compound & symmetry & system & theory & remark & result \\
\hline
silicon (Si) & - & substitutional S impurity adjacent to a substitutional Pt impurity, μ_tot(q = -1) = 1 μB, μ_tot(q = -2) = 0 μB, q = -1 in a metastable atomic configuration & DD-r²SCAN & it has rearranged away from the named sites; one charge is never the lowest (negative U); such values missed their lab check & effective phonon energy ħΩ in charge state -1, along the -1/-2 configuration coordinate 10 meV; Franck–Condon energy EFC in final charge state -2, from the ground-state geometry of initial charge state -1 0.18 eV; Huang–Rhys factor in charge state -2, starting from the geometry of charge state -1 13; effective phonon energy ħΩ in charge state -2, along the -1/-2 configuration coordinate 14 meV; free-to-bound emission linewidth at 0 K (electron capture in charge state -1) 0.12 eV \\
aluminum nitride (AlN) & - & P incorporated on the N sublattice, total spin moment of 1 μB in the +1 charge state and 0 μB in the 0 charge state & r²SCAN & such values missed their lab check & effective phonon energy ħΩ in charge state +1, along the +1/0 configuration coordinate 42 meV; Franck–Condon energy EFC in final charge state 0, from the ground-state geometry of initial charge state +1 0.74 eV; Huang–Rhys factor in charge state 0, starting from the geometry of charge state +1 12; effective phonon energy ħΩ in charge state 0, along the +1/0 configuration coordinate 54 meV; free-to-bound emission linewidth at 0 K (electron capture in charge state +1) 0.54 eV \\
InGaZnO4 & P2/m & N on O's site next to Sn on Ga's site, with its cations ordered, on the O site with 2 Ga + 2 Zn neighbours at a mean 2.03 Å, net spin 1 μB at charge +3 and 0 μB at charge +2 & r²SCAN & one charge is never the lowest (negative U); the pair isn't bound at some charges; one charge would lose its carrier to a band; such values missed their lab check & effective phonon energy ħΩ in charge state +3, along the +3/+2 configuration coordinate 28 meV; Franck–Condon energy EFC in final charge state +2, from the ground-state geometry of initial charge state +3 1.19 eV; Huang–Rhys factor in charge state +2, starting from the geometry of charge state +3 33; effective phonon energy ħΩ in charge state +2, along the +3/+2 configuration coordinate 32 meV; free-to-bound emission linewidth at 0 K (electron capture in charge state +3) 0.52 eV \\
wurtzite ZnO & P63mc & Cu on Zn's site, net spin 2 μB at charge +1 and 1 μB at charge 0 & HSE06 & such values missed their lab check & effective phonon energy ħΩ in charge state +1, along the +1/0 configuration coordinate 35 meV; Franck–Condon energy EFC in final charge state 0, from the ground-state geometry of initial charge state +1 0.72 eV; Huang–Rhys factor in charge state 0, starting from the geometry of charge state +1 17; effective phonon energy ħΩ in charge state 0, along the +1/0 configuration coordinate 37 meV \\
bromellite (beryllia) & - & Li incorporated on the Be sublattice, total spin moment of 1 μB in the 0 charge state and 0 μB in the -1 charge state & HSE06 & such values missed their lab check & effective phonon energy ħΩ in charge state 0, along the 0/-1 configuration coordinate 75 meV; Franck–Condon energy EFC in final charge state -1, from the ground-state geometry of initial charge state 0 1.46 eV; Huang–Rhys factor in charge state -1, starting from the geometry of charge state 0 14; effective phonon energy ħΩ in charge state -1, along the 0/-1 configuration coordinate 99 meV; free-to-bound emission linewidth at 0 K (electron capture in charge state 0) 0.93 eV \\
4H-silicon carbide & - & vanadium incorporated on the Si sublattice adjacent to Sc incorporated on the Si sublattice, Si_k–Si_k site pair, M(q = +1) = 1 μ_B, M(q = 0) = 0 μ_B, with the q = 0 state metastable & r²SCAN & one charge would lose its carrier to a band; such values missed their lab check & effective phonon energy ħΩ in charge state +1, along the +1/0 configuration coordinate 36 meV; Franck–Condon energy EFC in final charge state 0, from the ground-state geometry of initial charge state +1 0.33 eV; Huang–Rhys factor in charge state 0, starting from the geometry of charge state +1 5.7; effective phonon energy ħΩ in charge state 0, along the +1/0 configuration coordinate 48 meV; free-to-bound emission linewidth at 0 K (electron capture in charge state +1) 0.38 eV \\
monoclinic ZrO2 & P21/c & Fe on Zr's site, net spin 4 μB at charge 0 and 5 μB at charge -1 & r²SCAN & the spin is unsure; such values missed their lab check & effective phonon energy ħΩ in charge state 0, along the 0/-1 configuration coordinate 34 meV; Franck–Condon energy EFC in final charge state -1, from the ground-state geometry of initial charge state 0 1.15 eV; Huang–Rhys factor in charge state -1, starting from the geometry of charge state 0 30; effective phonon energy ħΩ in charge state -1, along the 0/-1 configuration coordinate 33 meV; free-to-bound emission linewidth at 0 K (electron capture in charge state 0) 0.58 eV \\
hafnium orthosilicate (HfSiO₄) & I4₁/amd & Zn incorporated on the Hf sublattice, total spin moment of 1 μB in the +1 charge state and 0 μB in the 0 charge state & r²SCAN & the same atoms are lower as another defect; the spin is unsure; one charge would lose its carrier to a band; such values missed their lab check & effective phonon energy ħΩ in charge state +1, along the +1/0 configuration coordinate 26 meV; Franck–Condon energy EFC in final charge state 0, from the ground-state geometry of initial charge state +1 0.38 eV; Huang–Rhys factor in charge state 0, starting from the geometry of charge state +1 5.2; effective phonon energy ħΩ in charge state 0, along the +1/0 configuration coordinate 35 meV; free-to-bound emission linewidth at 0 K (electron capture in charge state +1) 0.42 eV \\
gallium(III) nitride (GaN) & - & Zn incorporated on the Ga sublattice adjacent to Be incorporated on the Ga sublattice, total spin moment of 0 μB in the 0 charge state and 1 μB in the -1 charge state & DD-r²SCAN & one charge is never the lowest (negative U); one vibration describes it poorly; such values missed their lab check & effective phonon energy ħΩ in charge state 0, along the 0/-1 configuration coordinate 52 meV; Huang–Rhys factor in charge state -1, starting from the geometry of charge state 0 66; effective phonon energy ħΩ in charge state -1, along the 0/-1 configuration coordinate 54 meV \\
ordered Hf₀.₅Zr₀.₅O₂ & Pc & N interstitial, μ_tot(q = +4) = 1 μB, μ_tot(q = +3) = 0 μB, q = +4 in a metastable atomic configuration & HISS & one charge is never the lowest (negative U); such values missed their lab check & effective phonon energy ħΩ in charge state +4, along the +4/+3 configuration coordinate 27 meV; Franck–Condon energy EFC in final charge state +3, from the ground-state geometry of initial charge state +4 1.43 eV; Huang–Rhys factor in charge state +3, starting from the geometry of charge state +4 43; effective phonon energy ħΩ in charge state +3, along the +4/+3 configuration coordinate 29 meV; free-to-bound emission linewidth at 0 K (electron capture in charge state +4) 0.55 eV \\
rutile titania & - & Ni incorporated on the Ti sublattice, total spin moment of 2 μB in the +2 charge state and 1 μB in the +1 charge state & HSE06 & the same atoms are lower as another defect; the spin is unsure; one charge is never the lowest (negative U); depends on the cell's size; such values missed their lab check & effective phonon energy ħΩ in charge state +2, along the +2/+1 configuration coordinate 27 meV; Franck–Condon energy EFC in final charge state +1, from the ground-state geometry of initial charge state +2 1.07 eV; Huang–Rhys factor in charge state +1, starting from the geometry of charge state +2 32; effective phonon energy ħΩ in charge state +1, along the +2/+1 configuration coordinate 28 meV; free-to-bound emission linewidth at 0 K (electron capture in charge state +2) 0.47 eV \\
rhombohedral perovskite LAO & - & Ca incorporated on the La sublattice, total spin moment of 1 μB in the 0 charge state and 0 μB in the -1 charge state & HSE06 & such values missed their lab check & effective phonon energy ħΩ in charge state 0, along the 0/-1 configuration coordinate 17 meV; Franck–Condon energy EFC in final charge state -1, from the ground-state geometry of initial charge state 0 1.12 eV; Huang–Rhys factor in charge state -1, starting from the geometry of charge state 0 38; effective phonon energy ħΩ in charge state -1, along the 0/-1 configuration coordinate 24 meV; free-to-bound emission linewidth at 0 K (electron capture in charge state 0) 0.52 eV \\